Computed values

Au3PtSr4 (space group Pmm2); r2SCAN meta-GGA; states at Fermi level with spin-orbit coupling 0.51 per eV per atom
Ir2TbB2 (space group Fddd); r2SCAN meta-GGA; resistivity times mean free path along worst axis 20.5 ×10⁻¹⁶ Ω m²
NpAgLiBr6 (space group P-31c); r2SCAN+U; mean Bader charge (Li) 0.91 e; mean Bader charge (Ag) 0.59 e; mean Bader charge (Np) 2.17 e; mean Bader charge (Br) -0.61 e
C5H9N3S (space group P-1); r2SCAN+rVV10; bulk modulus 14 GPa
Co6Ba6O16F (space group Cm); HSE06 hybrid DFT; computed least direct gap 2.00 eV
In6IrSr (space group Pmma); r2SCAN meta-GGA; absorption of a small sphere in water (400 to 700 nm) 15 μm²/μm³; absorption of a small sphere in water (700 to 1350 nm) 3.9 μm²/μm³
CrB-type NiPr; r2SCAN meta-GGA; permittivity at 633 nm (ε1) -1.5; permittivity at 633 nm (ε2) 24
Y2Au4ZnAl3 (space group P-4m2); r2SCAN meta-GGA; mean Bader basin volume (Y) 16.6 Å³; mean Bader basin volume (Au) 30.4 Å³; mean Bader basin volume (Zn) 14.6 Å³; mean Bader basin volume (Al) 8.4 Å³
ordered Ta0.25Nb0.75Mo2 (space group Immm); r2SCAN meta-GGA; states at the Fermi level per eV per atom of its element (Ta 5d) 0.34; states at the Fermi level per eV per atom of its element (Nb 4d) 0.37; states at the Fermi level per eV per atom of its element (Mo 4d) 0.34
InK3Br6 (space group P21/c); r2SCAN+rVV10; nearest neighbours (In–Br) 2.68 Å; nearest neighbours (K–Br) 3.16 Å
ScNiRh (space group Imma); r2SCAN meta-GGA; absorption of a small sphere in water (400 to 700 nm) 13 μm²/μm³; absorption of a small sphere in water (700 to 1350 nm) 3.8 μm²/μm³
SnCl2·2H2O (space group P21/c); r2SCAN+rVV10 shifted to the HSE06 gap; refractive index at 589 nm (perpendicular to the bc plane) 1.82; refractive index at 589 nm (along b) 1.95; refractive index at 589 nm (along c) 1.97
Ca3CdS4 (space group P4/mmm); r2SCAN meta-GGA; mean Bader charge (Ca) 1.52 e; mean Bader charge (Cd) 1.01 e; mean Bader charge (S) -1.39 e
Au3Ag2Mg2 (space group C2/m); r2SCAN meta-GGA; states at the Fermi level per eV per atom of its element (Ag 4d) 0.030; states at the Fermi level per eV per atom of its element (Au 5d) 0.049
Au4Cu3Ni2 (space group C2/m); r2SCAN meta-GGA; electrons per atom (filled shells, Ni 3d) 9.0; band centre from the Fermi level (filled shells, Ni 3d) -1.02 eV; electrons per atom (filled shells, Cu 3d) 9.8; band centre from the Fermi level (filled shells, Cu 3d) -2.54 eV; electrons per atom (filled shells, Au 5d) 9.7; band centre from the Fermi level (filled shells, Au 5d) -4.84 eV
Na2Cr2O7 (space group P-1); r2SCAN shifted to the HSE06 gap; onset of direct absorption at 1 per μm 4.10 eV; computed onset above band gap 0.08 eV; onset of direct absorption at 10 per μm 4.21 eV; direct absorption at 589 nm 0.00 per μm; efficiency of an ideal solar cell 0.5 μm thick by direct absorption 0.0 %
γ-AlNaO2; r2SCAN meta-GGA; quadrupole coupling size (Al) 1.60 MHz; highest NQR line (Al) 0.439 MHz; field gradient Vzz (O) 2.90 ×10²¹ V/m²; field gradient's asymmetry (O) 0.22; quadrupole coupling size (O) 1.79 MHz; highest NQR line (O) 0.533 MHz
Co2NbHf2 (space group Immm); r2SCAN meta-GGA; states at the Fermi level 0.82 per eV per atom
CrPbNaCl6 (space group P-31c); r2SCAN+U+rVV10; mean spins with what they induce (Cr) 3 μB
Pb3OSeS (space group P21/m); r2SCAN+rVV10; field gradient Vzz (O) 1.96 ×10²¹ V/m²; field gradient's asymmetry (O) 0.45; quadrupole coupling size (O) 1.21 MHz; highest NQR line (O) 0.351 MHz; field gradient Vzz (Se) -8.15 ×10²¹ V/m²; field gradient's asymmetry (Se) 0.06
Y12Co6Pb (space group Im-3); r2SCAN meta-GGA; bulk modulus 55 GPa
AlVHf2 (space group P4/mmm); r2SCAN meta-GGA; nearest neighbours (Hf–V) 2.86 Å; nearest neighbours (Hf–Al) 2.92 Å
Zn2Au2Pd (space group R-3m); r2SCAN meta-GGA; states at the Fermi level per eV per atom of its element (Pd 4d) 0.14; states at the Fermi level per eV per atom of its element (Au 5d) 0.048; states at the Fermi level per eV per atom of its element (Zn 3d) 0.006
Fe8Nb3Sc (space group R3m); r2SCAN meta-GGA; energy of formation -0.06 eV per atom
Cu6La2CaBa3O13 (space group Cm); r2SCAN meta-GGA; Neel temperature 196 K; mean field temperature 353 K; Curie Weiss temperature -303 K; magnon bandwidth 420 meV; fastest magnon speed 110 km/s; slowest magnon speed 23 km/s
SnTiScN (space group P-3m1); r2SCAN meta-GGA; nearest neighbours (Ti–N) 2.12 Å; nearest neighbours (Sc–N) 2.21 Å; nearest neighbours (Ti–Sn) 2.96 Å
AuRuLa2 (space group P4/mmm); r2SCAN meta-GGA; electrons per atom (filled shells, Au 5d) 9.6; band centre from the Fermi level (filled shells, Au 5d) -4.97 eV
ReCuSr2N4 (space group P21/m); r2SCAN meta-GGA; electron density of states mass 0.92 m_e; effective density of conduction states at 300 K 2.2e+19 per cm³; distance to the next conduction band 1.11 eV; hole mass 2.8 m_e; hole density of states mass 4.5 m_e; effective density of valence states at 300 K 2.4e+20 per cm³
SnInIr (space group F-43m), Mössbauer signal from 119Sn nuclei; r2SCAN meta-GGA; isomer shift against CaSnO3 or SnO2 (Sn) 1.61 mm/s; quadrupole splitting (Sn) 0.00 mm/s
La3AsS2 (space group Immm); r2SCAN+rVV10; reflectance (450 nm) 24 %; reflectance (550 nm) 18 %; reflectance (633 nm) 8 %; reflectance (650 nm) 7 %
NbMo2Se4S2 (space group R3m); r2SCAN+rVV10; electrons per atom (filled shells, Nb 4d) 4.0; electrons per atom (filled shells, Mo 4d) 5.2; band centre from the Fermi level (filled shells, Mo 4d) -2.79 eV; electrons per atom (filled shells, Se 4p) 4.2; band centre from the Fermi level (filled shells, Se 4p) -3.30 eV; electrons per atom (filled shells, S 3p) 4.4
NiCa4 (space group Ibam); r2SCAN meta-GGA; volume 33.7 Å³ per atom